Relaxed structures from a DFT study of these cases:
- interstitial B in TiSi2 (Cmcm)
- a neutral Si vacancy in TiSi2 (Cmcm); the lowest of the inequivalent Si sites
- B trapped at a vacancy of Si in TiSi2 (Cmcm); the lowest of the inequivalent Si sites
- a neutral Ti vacancy in TiSi2 (Cmcm)
- B trapped at a vacancy of Ti in TiSi2 (Cmcm)
- B migration by the interstitial mechanism in TiSi2 (Cmcm); on the way B takes a site of Si and pushes that atom out

They can include metastable forms, forms that only their symmetry keeps from distorting, and reference structures, such as a clean host or a free molecule. Many lattices were held, and may come from another functional. Learned potentials proposed many of the starting structures, and made any amorphous part.

A supercell (1 B, 80 Si and 40 Ti atoms), relaxed in r2SCAN:
121
Lattice="-8.8213 6.7651 -7.1319 -8.8213 6.7651 7.1319 8.8213 6.7651 -7.1319" pbc="T T T"
Si -1.747 12.738 -11.593
Si -5.231 14.282 -9.866
Si -5.291 10.14 -9.816
Si -1.771 10.144 -9.79
Si 1.764 10.196 -9.754
Ti -3.517 12.126 -9.818
Ti -0.005 12.148 -9.789
Si -1.753 14.316 -9.813
Ti -7.057 14.929 -8.274
Si -5.277 12.713 -8.068
Ti -3.522 14.926 -8.051
Si -5.281 16.924 -8.076
Ti -5.304 8.167 -8.02
Ti -1.791 8.163 -8
Ti 1.764 8.165 -8.02
Ti 5.319 8.163 -8
Si -7.057 10.16 -8.032
Si -3.541 10.152 -8.022
Si -0.013 10.152 -8.006
Si 3.541 10.152 -8.006
Si -1.773 12.748 -8.021
Si -7.058 7.541 -6.24
Si -3.551 7.548 -6.24
Si -0.011 7.546 -6.24
Si 3.538 7.546 -6.24
Si 7.08 7.548 -6.24
Si -8.808 10.154 -6.24
Si -5.307 10.155 -6.24
Si -1.781 10.156 -6.24
Si 1.764 10.153 -6.24
Ti -3.549 12.137 -6.24
Ti -0.01 12.139 -6.24
Ti -7.058 12.169 -6.24
Si -8.9 14.287 -6.24
Si -5.215 14.287 -6.24
Si -1.775 14.325 -6.24
B -7.058 14.872 -6.241
Si -7.058 16.892 -6.24
Ti -8.806 18.855 -6.24
Si -0.014 5.943 -4.483
Si 3.542 5.942 -4.483
Si -3.546 5.973 -4.461
Ti -8.811 8.167 -4.46
Ti -5.304 8.167 -4.461
Ti -1.79 8.163 -4.48
Ti 1.764 8.165 -4.461
Ti 5.319 8.163 -4.481
Si -10.573 10.152 -4.459
Si -3.541 10.152 -4.459
Si -0.013 10.152 -4.474
Si 3.54 10.152 -4.475
Si -1.773 12.748 -4.459
Si -7.057 5.977 -4.445
Si -7.058 10.16 -4.449
Si -8.838 12.713 -4.412
Si -5.277 12.713 -4.412
Ti -10.593 14.926 -4.429
Ti -3.522 14.926 -4.429
Si -8.835 16.924 -4.404
Si -5.281 16.924 -4.404
Ti -7.057 14.929 -4.206
Si -3.522 3.379 -2.658
Si -0.002 3.375 -2.685
Ti -5.288 5.383 -2.657
Ti -1.777 5.361 -2.687
Ti 1.764 5.36 -2.697
Si -0.062 7.517 -2.734
Si -7.057 7.557 -2.668
Si -3.54 7.551 -2.682
Si -12.344 10.144 -2.691
Si -8.823 10.14 -2.664
Si -5.291 10.14 -2.664
Si -1.771 10.144 -2.691
Si 1.764 10.195 -2.726
Ti -14.11 12.148 -2.692
Ti -10.599 12.126 -2.662
Ti -7.057 12.125 -2.652
Ti -3.517 12.126 -2.662
Ti -0.005 12.148 -2.692
Si -12.362 14.316 -2.667
Si -1.753 14.316 -2.667
Si -8.883 14.282 -2.615
Si -5.231 14.282 -2.614
Ti 0.011 1.402 -0.889
Si -1.752 3.387 -0.89
Si -0.016 5.948 -0.936
Si -7.058 5.986 -0.882
Si -3.521 5.983 -0.889
Ti -8.826 8.162 -0.888
Ti -5.289 8.162 -0.888
Ti -1.772 8.161 -0.919
Si -10.594 10.145 -0.888
Si -7.057 10.144 -0.885
Si -3.521 10.145 -0.888
Si -0.013 10.159 -0.944
Si -15.879 12.741 -0.904
Si -12.368 12.738 -0.888
Si -8.835 12.708 -0.866
Si -5.279 12.708 -0.866
Si -1.747 12.738 -0.888
Si -3.512 3.391 0.892
Ti -5.284 5.375 0.892
Ti -1.744 5.372 0.892
Si -7.057 7.567 0.892
Si -3.519 7.56 0.892
Si -12.371 10.124 0.892
Si -8.83 10.14 0.892
Si -5.285 10.14 0.892
Si -1.744 10.124 0.892
Ti -14.13 12.09 0.892
Ti -10.604 12.122 0.892
Ti -7.057 12.126 0.892
Ti -3.51 12.122 0.892
Si -7.057 5.986 2.665
Si -3.521 5.983 2.672
Ti -8.826 8.162 2.671
Ti -5.289 8.162 2.671
Si -10.594 10.145 2.671
Si -7.058 10.144 2.668
Si -3.521 10.145 2.671
Si -7.057 7.557 4.452

A supercell (1 B, 80 Si and 40 Ti atoms), relaxed in r2SCAN:
121
Lattice="-8.8213 6.7651 -7.1319 -8.8213 6.7651 7.1319 8.8213 6.7651 -7.1319" pbc="T T T"
Si -1.778 12.75 -11.589
Si -5.282 10.13 -9.823
Si -1.769 10.157 -9.796
Ti -3.529 12.134 -9.816
Ti -0.015 12.173 -9.786
Si -5.297 14.311 -9.802
Si -1.774 14.32 -9.801
Si 1.763 10.254 -9.733
Si -7.058 10.038 -8.101
Ti -5.28 8.125 -8.044
Ti -1.759 8.162 -8.024
Ti 1.763 8.186 -8.02
Ti 5.286 8.162 -8.024
Si -3.526 10.142 -8.03
Si -0.013 10.165 -8.005
Si 3.539 10.165 -8.005
Si -5.261 12.714 -8.046
Si -1.781 12.744 -8.012
Ti -7.058 14.918 -7.969
Ti -3.534 14.94 -8.034
Si -5.298 16.93 -8.011
Ti -7.061 11.886 -6.415
Si -8.851 10.059 -6.255
Si -5.266 10.061 -6.255
Si 7.042 7.549 -6.247
Si -7.058 7.559 -6.246
Si -3.515 7.55 -6.247
Si 0.003 7.557 -6.239
Si 3.524 7.556 -6.239
Si -1.771 10.145 -6.233
Si 1.763 10.155 -6.226
Ti -3.557 12.119 -6.239
Ti -0.013 12.137 -6.23
Si -1.782 14.318 -6.236
Si -8.904 14.415 -6.23
Si -5.209 14.427 -6.231
Si -7.058 17.032 -6.218
Ti -8.837 18.933 -6.25
B -7.055 13.846 -5.83
Si -7.058 5.989 -4.451
Si -3.517 5.985 -4.457
Si 0.005 5.979 -4.46
Si 3.522 5.978 -4.46
Ti -8.832 8.129 -4.45
Ti -5.284 8.129 -4.45
Ti -1.759 8.161 -4.452
Ti 5.286 8.161 -4.452
Si -10.577 10.141 -4.455
Si -7.059 10.093 -4.477
Si -3.539 10.142 -4.455
Si -0.003 10.15 -4.45
Si 3.529 10.15 -4.45
Si -1.789 12.738 -4.457
Si -8.719 12.753 -4.511
Si -5.402 12.76 -4.516
Ti 1.763 8.16 -4.45
Ti -10.579 14.952 -4.434
Ti -3.536 14.952 -4.433
Si -8.851 17 -4.441
Si -5.265 17.001 -4.44
Ti -7.058 15.158 -4.287
Si -3.526 3.392 -2.664
Si -0.013 3.365 -2.692
Ti 1.763 5.35 -2.668
Ti -5.28 5.408 -2.654
Ti -1.766 5.369 -2.684
Si 0.003 7.546 -2.669
Si -7.058 7.562 -2.665
Si -3.52 7.556 -2.669
Si -8.816 10.128 -2.684
Si -5.3 10.129 -2.684
Si 1.763 10.144 -2.663
Si -12.349 10.152 -2.675
Si -1.768 10.152 -2.675
Ti -14.112 12.134 -2.677
Ti -10.565 12.13 -2.686
Ti -7.058 12.105 -2.667
Ti -3.553 12.13 -2.687
Ti -0.004 12.134 -2.676
Si -12.341 14.314 -2.681
Si -8.819 14.3 -2.664
Si -5.298 14.301 -2.664
Si -1.775 14.314 -2.681
Ti -0.015 1.359 -0.913
Si -1.769 3.376 -0.898
Si -0.036 5.946 -0.917
Si -7.058 5.983 -0.878
Si -3.514 5.979 -0.88
Ti -8.83 8.161 -0.886
Ti -5.286 8.162 -0.886
Ti -1.76 8.175 -0.901
Si -7.058 10.143 -0.891
Si -10.583 10.156 -0.895
Si -3.533 10.156 -0.895
Si 0.003 10.164 -0.879
Si -15.879 12.747 -0.898
Si -12.331 12.733 -0.904
Si -8.817 12.738 -0.888
Si -5.299 12.737 -0.888
Si -1.785 12.732 -0.904
Si -3.524 3.379 0.899
Ti -5.282 5.372 0.902
Ti -1.738 5.353 0.893
Si -7.058 7.558 0.896
Si -3.512 7.554 0.896
Si -8.822 10.144 0.888
Si -5.294 10.144 0.888
Si -12.345 10.168 0.892
Si -1.77 10.168 0.893
Ti -10.577 12.139 0.889
Ti -7.058 12.132 0.89
Ti -3.539 12.139 0.889
Ti -14.1 12.168 0.882
Si -7.058 5.97 2.672
Si -3.506 5.973 2.675
Ti -8.833 8.158 2.666
Ti -5.283 8.159 2.666
Si -7.058 10.142 2.665
Si -10.588 10.157 2.668
Si -3.528 10.157 2.668
Si -7.058 7.55 4.443

A supercell (1 B, 80 Si and 40 Ti atoms), relaxed in r2SCAN:
121
Lattice="-8.8213 6.7651 -7.1319 -8.8213 6.7651 7.1319 8.8213 6.7651 -7.1319" pbc="T T T"
Si -1.761 12.727 -11.588
Si -5.269 10.143 -9.823
Si -1.751 10.143 -9.816
Si 1.764 10.14 -9.805
Ti -3.525 12.13 -9.805
Ti 0.003 12.129 -9.816
Si -5.288 14.33 -9.813
Si -1.751 14.321 -9.821
Si -7.057 10.246 -8.157
Ti -5.327 8.162 -7.974
Ti -1.768 8.166 -8.021
Ti 1.764 8.164 -8.021
Ti 5.296 8.167 -8.021
Si -3.507 10.152 -8.047
Si 0.002 10.154 -8.023
Si 3.526 10.154 -8.023
Si -5.286 12.768 -8.027
Si -1.751 12.752 -8.03
Ti -7.058 14.925 -8.024
Ti -3.523 14.924 -8.029
Si -5.296 16.904 -8.022
B -7.057 6.972 -6.24
Si -3.517 7.528 -6.24
Si 7.045 7.528 -6.24
Si -0.003 7.559 -6.24
Si 3.53 7.559 -6.24
Si -7.057 8.915 -6.24
Si -1.754 10.149 -6.24
Si 1.764 10.145 -6.24
Si -8.964 10.253 -6.24
Si -5.151 10.253 -6.24
Ti -7.057 12.126 -6.24
Ti 0.004 12.135 -6.24
Ti -3.503 12.162 -6.24
Si -8.827 14.337 -6.24
Si -5.288 14.337 -6.24
Si -1.753 14.323 -6.24
Si -7.057 16.892 -6.24
Ti -8.829 18.873 -6.24
Si -7.057 5.954 -4.471
Si -3.533 5.962 -4.457
Si -0.006 5.982 -4.461
Si 3.534 5.982 -4.461
Ti -8.788 8.162 -4.506
Ti -5.327 8.161 -4.506
Ti -1.768 8.167 -4.459
Ti 1.764 8.164 -4.46
Ti 5.295 8.166 -4.459
Si 0.002 10.154 -4.457
Si 3.526 10.154 -4.457
Si -8.828 12.768 -4.454
Si -5.286 12.768 -4.454
Ti -10.592 14.924 -4.452
Ti -7.057 14.925 -4.456
Ti -3.523 14.924 -4.452
Si -8.819 16.904 -4.459
Si -5.296 16.904 -4.459
Si -10.608 10.152 -4.434
Si -3.507 10.153 -4.434
Si -1.752 12.751 -4.45
Si -7.058 10.246 -4.323
Si -3.542 3.378 -2.684
Si -0.024 3.377 -2.691
Ti -5.297 5.364 -2.684
Ti -1.769 5.365 -2.673
Ti 1.764 5.392 -2.691
Si -7.057 7.539 -2.685
Si -3.543 7.556 -2.689
Si -0.005 7.565 -2.681
Si -12.363 10.143 -2.665
Si -8.845 10.143 -2.657
Si -5.27 10.143 -2.657
Si -1.751 10.143 -2.664
Si 1.764 10.14 -2.675
Ti -14.118 12.129 -2.664
Ti -10.59 12.13 -2.675
Ti -3.525 12.13 -2.674
Ti 0.003 12.129 -2.664
Ti -7.057 12.157 -2.657
Si -12.364 14.321 -2.659
Si -8.826 14.33 -2.668
Si -5.288 14.33 -2.668
Si -1.75 14.321 -2.659
Si -1.787 3.387 -0.915
Si -7.057 5.973 -0.894
Si -3.542 5.986 -0.898
Si -0.007 6.003 -0.895
Ti -8.818 8.165 -0.897
Ti -5.297 8.165 -0.897
Ti -1.771 8.159 -0.897
Si -10.593 10.147 -0.882
Si -3.522 10.147 -0.882
Si 0.002 10.139 -0.89
Si -7.057 10.152 -0.886
Si -15.879 12.719 -0.878
Si -12.354 12.726 -0.891
Si -8.828 12.747 -0.887
Si -5.287 12.747 -0.887
Si -1.761 12.727 -0.892
Ti 0.033 1.397 -0.842
Si -3.54 3.383 0.892
Ti -5.298 5.37 0.892
Ti -1.79 5.396 0.892
Si -7.057 7.553 0.892
Si -3.541 7.558 0.892
Si -12.352 10.129 0.892
Si -8.82 10.144 0.892
Si -5.294 10.144 0.892
Si -1.763 10.129 0.892
Ti -14.107 12.108 0.892
Ti -10.593 12.129 0.892
Ti -7.057 12.134 0.892
Ti -3.522 12.129 0.892
Si -7.057 5.973 2.678
Si -3.542 5.986 2.682
Ti -8.818 8.165 2.68
Ti -5.297 8.165 2.681
Si -10.593 10.147 2.666
Si -3.522 10.147 2.666
Si -7.057 10.152 2.67
Si -7.057 7.539 4.468

A supercell (1 B, 80 Si and 40 Ti atoms), relaxed in r2SCAN:
121
Lattice="-8.8213 6.7651 -7.1319 -8.8213 6.7651 7.1319 8.8213 6.7651 -7.1319" pbc="T T T"
Si -1.775 12.749 -11.579
Si -5.281 10.064 -9.817
Si -1.75 10.136 -9.807
Si 1.769 10.148 -9.809
Ti -3.519 12.102 -9.819
Ti -0.006 12.137 -9.796
Si -1.785 14.329 -9.801
Si -5.399 14.162 -9.631
Ti -5.274 8.114 -8.023
Ti -1.739 8.139 -8.022
Ti 1.77 8.162 -8.023
Ti 5.28 8.164 -8.023
Si -7.057 9.998 -8.021
Si -3.48 10.065 -8.022
Si 0.012 10.149 -8.023
Si 3.533 10.152 -8.023
Si -5.216 12.035 -8.021
Si -1.773 12.76 -8.022
B -6.779 13.197 -8.007
Ti -3.553 14.952 -8.023
Ti -7.166 15.217 -8.031
Si -5.291 16.989 -8.024
Si -5.409 14.158 -6.419
Si -7.058 7.541 -6.232
Si -3.511 7.53 -6.236
Si 0.016 7.551 -6.238
Si 3.521 7.564 -6.231
Si 7.027 7.569 -6.223
Si -8.838 10.095 -6.237
Si -5.28 10.061 -6.227
Si -1.75 10.136 -6.237
Si 1.77 10.148 -6.237
Ti -7.067 12.003 -6.184
Ti -3.519 12.101 -6.225
Ti -0.006 12.137 -6.249
Si -1.785 14.329 -6.244
Si -8.844 14.416 -6.198
Si -7.063 17.006 -6.22
Ti -8.842 18.95 -6.221
Si 0.004 5.996 -4.451
Ti -1.77 8.171 -4.466
Si -3.529 10.144 -4.454
Si 0 10.174 -4.459
Si -1.775 12.749 -4.466
Si -8.817 12.762 -4.462
Si -5.308 12.776 -4.473
Ti -7.054 14.949 -4.477
Ti -3.558 14.921 -4.486
Si -8.821 16.939 -4.456
Si -5.295 16.925 -4.469
Si -7.057 5.976 -4.441
Si -3.508 5.968 -4.442
Si 3.515 6.011 -4.44
Ti -8.829 8.147 -4.447
Ti -5.28 8.132 -4.438
Ti 1.769 8.183 -4.435
Ti 5.264 8.155 -4.428
Si -10.595 10.143 -4.449
Si -7.055 10.105 -4.441
Si 3.527 10.16 -4.445
Ti -10.591 14.937 -4.447
Si -0.014 3.333 -2.674
Si -3.526 3.371 -2.678
Ti 1.755 5.25 -2.719
Ti -5.281 5.367 -2.667
Ti -1.729 5.36 -2.667
Si -7.056 7.557 -2.664
Si -3.512 7.551 -2.665
Si -0.026 7.649 -2.716
Si -12.364 10.149 -2.668
Si -8.828 10.141 -2.67
Si -5.294 10.141 -2.673
Si -1.777 10.172 -2.685
Si 1.759 10.243 -2.699
Ti -10.578 12.133 -2.68
Ti -7.06 12.126 -2.681
Ti -3.547 12.143 -2.685
Ti -14.103 12.178 -2.691
Ti -0.02 12.184 -2.693
Si -12.332 14.296 -2.677
Si -8.806 14.317 -2.674
Si -5.3 14.329 -2.683
Si -1.794 14.335 -2.691
Ti -0.024 1.355 -0.891
Si -1.762 3.374 -0.89
Si -7.052 5.976 -0.89
Si -3.497 5.973 -0.89
Si 0.047 6.08 -0.888
Ti -8.832 8.162 -0.89
Ti -5.281 8.165 -0.89
Ti -1.744 8.204 -0.89
Si -7.059 10.148 -0.89
Si -10.593 10.153 -0.89
Si -3.537 10.168 -0.89
Si -0.068 10.282 -0.89
Si -15.883 12.732 -0.891
Si -12.335 12.719 -0.891
Si -8.813 12.738 -0.89
Si -5.302 12.752 -0.891
Si -1.793 12.766 -0.891
Si -3.526 3.371 0.897
Ti -5.28 5.367 0.886
Ti -1.73 5.359 0.888
Si -7.056 7.557 0.884
Si -3.512 7.551 0.884
Si -12.364 10.149 0.887
Si -8.828 10.142 0.89
Si -5.294 10.141 0.893
Si -1.777 10.172 0.904
Ti -10.579 12.133 0.9
Ti -7.059 12.127 0.901
Ti -3.547 12.143 0.904
Ti -14.103 12.178 0.909
Si -7.057 5.977 2.66
Si -3.508 5.969 2.661
Ti -8.828 8.149 2.666
Ti -5.281 8.134 2.658
Si -10.594 10.143 2.668
Si -7.055 10.11 2.664
Si -3.529 10.145 2.673
Si -7.058 7.541 4.451

A supercell (1 B, 80 Si and 40 Ti atoms), relaxed in r2SCAN:
121
Lattice="-8.8213 6.7651 -7.1319 -8.8213 6.7651 7.1319 8.8213 6.7651 -7.1319" pbc="T T T"
Si -1.766 12.754 -11.588
Si -5.292 10.134 -9.816
Si -1.77 10.14 -9.801
Si 1.747 10.146 -9.792
Ti -3.519 12.125 -9.816
Ti -0.003 12.131 -9.807
Si -5.292 14.301 -9.793
Si -1.779 14.327 -9.797
Si -5.292 12.621 -8.082
Si -5.293 16.976 -8.132
Ti -5.292 8.156 -8.028
Ti -1.761 8.159 -8.027
Ti 1.769 8.167 -8.029
Ti 5.289 8.167 -8.028
Si -7.057 10.133 -8.029
Si -3.528 10.133 -8.029
Si -0.006 10.151 -8.017
Si 3.529 10.153 -8.022
Si -1.771 12.744 -8.026
Ti -7.006 14.957 -7.972
Ti -3.579 14.957 -7.972
Si -7.059 7.559 -6.24
Si -3.526 7.559 -6.24
Si 0.008 7.562 -6.24
Si 3.529 7.559 -6.24
Si 7.05 7.562 -6.24
Si -8.822 10.133 -6.24
Si -5.292 10.114 -6.24
Si -1.763 10.133 -6.24
Si 1.763 10.148 -6.24
Ti -7.064 12.099 -6.24
Ti -3.521 12.099 -6.24
Ti -0.01 12.133 -6.24
Si -5.292 13.991 -6.24
Si -8.817 14.315 -6.24
Si -1.768 14.315 -6.24
B -5.292 16.003 -6.238
Si -7.168 16.98 -6.24
Ti -8.829 18.918 -6.24
Si -7.062 5.994 -4.453
Si -3.523 5.994 -4.453
Si 0.003 5.989 -4.456
Si 3.529 5.979 -4.462
Ti -8.824 8.159 -4.454
Ti -5.292 8.156 -4.452
Ti -1.761 8.159 -4.454
Ti 1.769 8.167 -4.452
Ti 5.289 8.167 -4.452
Si -7.057 10.133 -4.452
Si -3.528 10.133 -4.452
Si -10.579 10.15 -4.464
Si -0.006 10.15 -4.464
Si 3.529 10.153 -4.458
Si -8.814 12.744 -4.454
Si -1.771 12.744 -4.454
Ti -10.577 14.931 -4.46
Ti -7.005 14.958 -4.509
Ti -3.58 14.958 -4.508
Si -5.292 12.62 -4.398
Si -8.833 16.921 -4.438
Si -5.293 16.977 -4.347
Si -3.511 3.381 -2.66
Si 0.006 3.375 -2.669
Ti -5.292 5.387 -2.666
Ti -1.761 5.365 -2.675
Ti 1.756 5.36 -2.684
Si -7.063 7.56 -2.667
Si -3.522 7.56 -2.667
Si 0.015 7.562 -2.665
Si -12.332 10.146 -2.688
Si -8.815 10.14 -2.679
Si -5.292 10.134 -2.664
Si -1.77 10.14 -2.679
Si 1.747 10.146 -2.688
Ti -10.582 12.13 -2.673
Ti -7.066 12.125 -2.664
Ti -3.519 12.125 -2.664
Ti -0.003 12.13 -2.673
Ti -14.114 12.152 -2.682
Si -12.343 14.325 -2.682
Si -8.806 14.327 -2.683
Si -5.292 14.302 -2.687
Si -1.779 14.327 -2.683
Ti -0.003 1.394 -0.895
Si -1.757 3.385 -0.885
Si -7.063 5.978 -0.888
Si -3.522 5.978 -0.887
Si 0.007 5.979 -0.894
Ti -8.83 8.166 -0.889
Ti -5.292 8.16 -0.887
Ti -1.755 8.166 -0.888
Si -7.059 10.149 -0.886
Si -3.526 10.149 -0.886
Si -10.573 10.156 -0.91
Si -0.011 10.155 -0.91
Si -5.292 12.745 -0.886
Si -15.883 12.759 -0.896
Si -12.345 12.759 -0.895
Si -8.818 12.754 -0.893
Si -1.767 12.754 -0.892
Si -3.527 3.383 0.892
Ti -5.293 5.368 0.892
Ti -1.754 5.368 0.892
Si -7.062 7.555 0.892
Si -3.523 7.555 0.892
Si -8.823 10.147 0.892
Si -5.293 10.144 0.892
Si -1.762 10.147 0.892
Si -12.237 10.215 0.891
Ti -14.114 12.123 0.892
Ti -7.06 12.134 0.892
Ti -3.525 12.134 0.892
Ti -10.577 12.153 0.892
Si -7.063 5.978 2.671
Si -3.522 5.978 2.671
Ti -8.829 8.166 2.672
Ti -5.292 8.16 2.67
Si -7.059 10.149 2.67
Si -3.526 10.149 2.67
Si -10.573 10.156 2.694
Si -7.063 7.56 4.45

A supercell (1 B, 80 Si and 40 Ti atoms), relaxed in r2SCAN:
121
Lattice="-8.8213 6.7651 -7.1319 -8.8213 6.7651 7.1319 8.8213 6.7651 -7.1319" pbc="T T T"
Si -1.836 12.779 -11.555
Si -5.297 10.137 -9.801
Si -1.775 10.145 -9.802
Si 1.764 10.163 -9.825
Ti -3.549 12.125 -9.791
Ti -0.019 12.139 -9.82
Si -5.298 14.316 -9.802
Si -1.772 14.336 -9.794
Ti -5.282 8.159 -8.024
Ti -1.749 8.174 -8.028
Ti 1.764 8.171 -8.025
Ti 5.277 8.174 -8.028
Si -7.057 10.145 -8.018
Si -3.527 10.151 -8.015
Si 0.007 10.16 -8.031
Si 3.521 10.16 -8.031
Si -5.299 12.738 -8.019
Si -1.764 12.735 -8.026
Ti -7.057 14.946 -8.017
Ti -3.518 14.903 -8.029
Si -5.242 16.89 -8.04
Si -3.483 7.57 -6.24
Si 0.008 7.553 -6.24
Si 3.52 7.553 -6.24
Si 7.011 7.57 -6.24
Si -7.057 7.667 -6.24
Si -8.824 10.145 -6.24
Si -5.291 10.145 -6.24
Si 1.764 10.147 -6.24
Si -1.752 10.153 -6.24
Ti -7.057 12.127 -6.24
Ti -3.529 12.133 -6.24
Ti 0.004 12.137 -6.24
Si -8.832 14.312 -6.24
Si -5.283 14.312 -6.24
Si -1.756 14.304 -6.24
Si -7.058 16.819 -6.24
B -7.057 18.779 -6.239
Ti -9.071 18.869 -6.241
Si -7.057 6.03 -4.452
Si 0.008 5.98 -4.455
Si 3.52 5.979 -4.455
Ti -8.832 8.159 -4.457
Ti -5.282 8.159 -4.457
Ti -1.749 8.174 -4.452
Ti 1.764 8.171 -4.455
Ti 5.277 8.174 -4.452
Si -7.057 10.145 -4.462
Si -10.588 10.151 -4.465
Si -3.527 10.151 -4.465
Si -8.816 12.738 -4.461
Si -5.299 12.738 -4.461
Si -1.764 12.735 -4.455
Ti -10.597 14.903 -4.452
Ti -7.057 14.947 -4.463
Ti -3.518 14.903 -4.452
Si -3.457 6.014 -4.424
Si 0.007 10.16 -4.449
Si 3.521 10.16 -4.45
Si -8.874 16.892 -4.44
Si -5.242 16.891 -4.44
Si -3.518 3.38 -2.67
Si 0.004 3.372 -2.669
Ti -5.274 5.374 -2.688
Ti -1.744 5.36 -2.659
Ti 1.764 5.362 -2.67
Si -7.057 7.594 -2.658
Si -3.522 7.57 -2.663
Si 0.004 7.551 -2.67
Si -12.339 10.145 -2.679
Si -8.817 10.137 -2.679
Si -5.297 10.137 -2.679
Si -1.776 10.145 -2.679
Si 1.764 10.163 -2.655
Ti -14.096 12.139 -2.66
Ti -10.565 12.125 -2.69
Ti -7.057 12.127 -2.677
Ti -3.55 12.125 -2.69
Ti -0.019 12.139 -2.66
Si -12.343 14.335 -2.686
Si -8.817 14.316 -2.679
Si -5.298 14.316 -2.679
Si -1.772 14.335 -2.686
Ti -0.011 1.394 -0.892
Si -1.766 3.386 -0.883
Si -7.058 5.976 -0.907
Si -3.529 5.97 -0.894
Si 0.005 5.973 -0.887
Ti -1.776 8.138 -0.897
Ti -8.818 8.155 -0.89
Ti -5.297 8.155 -0.89
Si -10.57 10.141 -0.901
Si -7.058 10.146 -0.892
Si -3.545 10.141 -0.901
Si -0.052 10.126 -0.908
Si -8.813 12.745 -0.893
Si -5.302 12.745 -0.893
Si -15.878 12.795 -0.894
Si -12.278 12.779 -0.925
Si -1.837 12.779 -0.925
Si -3.541 3.388 0.892
Ti -5.298 5.372 0.892
Ti -1.765 5.367 0.892
Si -7.058 7.54 0.892
Si -3.538 7.538 0.892
Si -12.302 10.079 0.892
Si -8.815 10.131 0.892
Si -5.3 10.131 0.892
Si -1.813 10.078 0.892
Ti -13.864 12.105 0.891
Ti -10.575 12.117 0.892
Ti -7.058 12.128 0.892
Ti -3.54 12.117 0.892
Si -7.057 5.975 2.69
Si -3.529 5.97 2.677
Ti -8.818 8.155 2.673
Ti -5.297 8.155 2.673
Si -10.569 10.141 2.684
Si -7.058 10.146 2.675
Si -3.545 10.141 2.684
Si -7.057 7.592 4.442

A supercell (1 B, 79 Si and 40 Ti atoms), relaxed in r2SCAN:
120
Lattice="-8.8213 6.7651 -7.1319 -8.8213 6.7651 7.1319 8.8213 6.7651 -7.1319" pbc="T T T"
Si -1.761 12.742 -11.59
Ti 0.041 12.15 -9.865
Si -5.295 10.141 -9.802
Si 1.765 10.147 -9.825
Si -1.757 10.152 -9.813
Ti -3.528 12.134 -9.807
Si -5.293 14.321 -9.804
Si -1.76 14.323 -9.812
Ti -5.304 8.157 -8.003
Ti -1.765 8.165 -8.024
Ti 1.765 8.167 -8.028
Ti 5.295 8.165 -8.024
Si -7.057 10.149 -8.014
Si -3.529 10.15 -8.024
Si 0.004 10.161 -8.037
Si 3.526 10.161 -8.038
Si -5.291 12.743 -8.022
Si -1.745 12.737 -8.041
Ti -7.057 14.932 -8.02
Ti -3.526 14.93 -8.024
Si -5.296 16.926 -8.01
Si -7.057 7.453 -6.166
Si -3.532 7.558 -6.236
Si 0.001 7.556 -6.243
Si 3.528 7.556 -6.243
Si 7.061 7.558 -6.235
Si -8.823 10.144 -6.235
Si -5.29 10.145 -6.235
Si -1.759 10.147 -6.244
Si 1.765 10.145 -6.245
Ti -7.057 12.137 -6.238
Ti -3.52 12.137 -6.246
Ti 0.004 12.135 -6.244
Si -8.824 14.322 -6.239
Si -5.289 14.322 -6.239
Si -1.755 14.316 -6.25
Si -7.057 16.913 -6.223
Ti -8.779 18.915 -6.181
Si -3.531 5.977 -4.457
Si 0.003 5.979 -4.457
Si 3.527 5.979 -4.457
B -7.057 6.287 -4.458
Ti -8.824 8.162 -4.458
Ti -5.289 8.162 -4.458
Ti -1.762 8.164 -4.458
Ti 1.765 8.163 -4.458
Ti 5.291 8.164 -4.458
Si -7.057 10.148 -4.458
Si -10.591 10.159 -4.458
Si -3.523 10.159 -4.458
Si 0.003 10.155 -4.458
Si 3.526 10.154 -4.458
Si -8.827 12.741 -4.458
Si -5.286 12.741 -4.458
Si -1.759 12.747 -4.458
Ti -10.591 14.929 -4.458
Ti -7.057 14.905 -4.458
Ti -3.523 14.929 -4.458
Si -8.808 16.92 -4.458
Si -5.306 16.92 -4.458
Si -3.535 3.387 -2.681
Si 0.003 3.376 -2.67
Ti -5.334 5.386 -2.734
Ti -1.764 5.369 -2.675
Ti 1.765 5.368 -2.672
Si -7.057 7.452 -2.749
Si -3.532 7.558 -2.68
Si 0.001 7.556 -2.672
Si -12.354 10.147 -2.671
Si -8.823 10.145 -2.68
Si -5.29 10.144 -2.68
Si -1.759 10.147 -2.671
Si 1.765 10.146 -2.671
Ti -14.117 12.135 -2.671
Ti -10.593 12.137 -2.669
Ti -7.057 12.137 -2.677
Ti -3.52 12.137 -2.669
Ti 0.004 12.135 -2.671
Si -12.358 14.316 -2.666
Si -8.824 14.322 -2.676
Si -5.289 14.322 -2.676
Si -1.756 14.316 -2.665
Ti 0.011 1.391 -0.871
Si -1.763 3.385 -0.892
Si -7.057 5.967 -0.907
Si -3.547 5.972 -0.909
Si -0.001 5.978 -0.89
Ti -8.81 8.157 -0.913
Ti -5.304 8.157 -0.912
Ti -1.766 8.165 -0.892
Si -7.057 10.149 -0.901
Si -10.585 10.151 -0.891
Si -3.529 10.15 -0.891
Si 0.004 10.161 -0.878
Si -15.878 12.732 -0.877
Si -12.369 12.737 -0.874
Si -8.822 12.743 -0.894
Si -5.291 12.743 -0.894
Si -1.745 12.737 -0.874
Si -3.533 3.382 0.888
Ti -5.296 5.37 0.888
Ti -1.772 5.372 0.886
Si -7.057 7.552 0.877
Si -3.536 7.551 0.882
Si -8.819 10.141 0.886
Si -5.295 10.141 0.886
Si -12.356 10.153 0.897
Si -1.757 10.153 0.897
Ti -10.585 12.134 0.892
Ti -7.057 12.133 0.889
Ti -3.528 12.134 0.892
Ti -14.156 12.15 0.951
Si -7.057 5.985 2.674
Si -3.533 5.982 2.674
Ti -8.817 8.161 2.674
Ti -5.297 8.161 2.674
Si -10.582 10.151 2.674
Si -7.057 10.152 2.674
Si -3.531 10.151 2.674
Si -7.056 7.553 4.471
